DFT results

bare Ru(0001), N atom (in C8H20N2Si; bonded to H, C and Si, and to Ru of the surface) of reacted SiH2(NHtBu)2 (split into C8H21N2Si (on Ru) and H (on Ru)), coverage 0.63 per nm² | RPBE ΔSCF on r2SCAN+rVV10 geometries (remark: its lab check passed, but had no case like this; other products may be lower) | N 1s core-level binding energy (CLBE, Fermi-level reference, aligned to one measured peak): 398.51 eV
fcc Rh(100) roughened by a half-monolayer strip of its own atoms between two straight steps, distance between step edges ≈ 13.4 Å, surface repeat unit of 72 Å² | PBEsol + Boltzmann transport (remark: the same calculation in r2SCAN missed its lab check) | 1 - p (0 for a specular surface): 0.609 | dρ/d(1/t) per surface in the thick-film limit, averaged over transport directions: 4.08 μΩ cm nm | surface-scattering resistivity × thickness per surface of a thick film, for transport along the steps in the [011] direction: 3.39 μΩ cm nm | Δρ·d per surface (thick-film limit, current along [01-1], across the steps): 4.78 μΩ cm nm
gaseous Ir(C2H4), name: (ethylene)iridium | B2GP-PLYP-D3(BJ)//ωB97X-D3(BJ) (remark: not checked against measurements) | vertical ionisation energy (VIE): 7.67 eV | adiabatic IE: 7.65 eV | vertical electron affinity: 0.40 eV
α-cristobalite SiO₂(101) surface with 4.9 single silanol groups per nm², C atom (in C6H19N3Sb; bonded to 3 H and N; C-N 1.48 Å; one of 2 alike) of reacted Sb(NMe2)3 (turned into C6H19N3Sb (with H from the slab, on O)), coverage 0.61 × 10¹⁴ cm⁻² | PBEsol ΔSCF on r2SCAN+rVV10 geometries (remark: not checked against measurements; other products may be lower; less sure, as electrons probably drifted into a level that the hole pulls down) | core-level C 1s binding-energy shift (relative to C bonded to 3 H and N in gaseous Sb(NMe2)3): 0.74 eV
the reaction W(cyclo[CCHCHCHCHCH])(C6H6)* → W(C6H6)* + cyclo[CCHCHCHCHCH]* on Si-terminated tetragonal WSi2(112) | rev-vdW-DF2 | length of the breaking W-C bond in the transition state: 2.63 Å | transition-state imaginary-mode wavenumber with immobile slab atoms, sign dropped: 72 cm-1 | q_ads(TS), net Bader charge: -0.36 e | zero-point vibrational energy correction to the forward reaction barrier: 0.04 eV
one Mo atom on free-standing monolayer 1H-MoSe2 with a vacancy of one Mo and three of its Se neighbours (cut from the upper face) | HSE06+rVV10 on r2SCAN+rVV10 geometries (remark: the same calculation in r2SCAN+rVV10 missed its lab check; a lower path may be missing) | energy at the top of the pass-through barrier, relative to the atom far from the sheet: -5.25 eV | energy of the penetration transition state referenced to the adatom on the pristine sheet: -4.24 eV
loss of SiH₃ from Rh(SiH₃)(CO)₃ to give Rh(CO)₃ in the gas phase | PBE0-D3(BJ)//ωB97X-D3(BJ) (remark: not checked against measurements) | D_0: 2.78 eV
InGaZnO₄ (amorphous, low density, 5.53 g/cm³), Ga atom (neighbours O at 1.85, 1.86, 1.89 and 2.10 Å; nearest metal Ga at 2.86 Å; 1.85 Å from the defect) with the most spin in its sphere at an O vacancy (charge +1; the missing O was bonded to 1 In, 1 Ga and 2 Zn; nearest metals Ga at 1.8 Å, Zn at 2.0 Å, In at 2.3 Å, Zn at 2.6 Å and Ga at 3.5 Å) | DFT (r2SCAN) (remark: a learned potential made the glass; this form is never the stable one in HSE06) | Ns↑ − Ns↓ in the atom's PAW sphere: 0.042 electrons | p contribution to the atom's net spin in its projector augmented-wave (PAW) sphere: 0.041 electrons | local d spin magnetization in the PAW sphere: 0.009 electrons